1. PtPd8CuFe (Cm, no. 8): MACE-MPA-0 (machine-learned potential) transverse speed of sound in a polycrystal 2.252 km/s, elastic Debye temperature 306.0 K